crystal; system; functional; remark; oxygen K-edge photoabsorption onset (defined by σ reaching 0.25 Mb) [eV]; O K-edge XAS centroid (528–548 eV) [eV]; 1st peak energy in O K-XANES (of 3 peaks) [eV]; O K-edge absorption peak energy (2nd of 3 peaks) [eV]; O K-edge XAS peak energy E_peak (3rd of 3) [eV]
a-InGaZnO (In:Ga:Zn = 3:1:1); "O atom (neighbours Zn at 2.05 Å (which has 4 O), Zn at 2.08 Å (4 O), In at 2.10 Å (5 O), In at 2.16 Å (4 O); 2.46 Å from the defect) at an O vacancy (charge +2; the missing O was bonded to 3 In and 1 Zn; nearest metals In at 2.5 Å, In at 2.6 Å, Zn at 2.7 Å, In at 2.9 Å and In at 3.4 Å), 1 eV broadening, energies calibrated against the measured ZnO peak"; LAK with a full core hole on r2SCAN geometries; "such values missed their lab check; a learned potential made the glass"; 531.66; 538.43; 533.5; 538.3; 545.8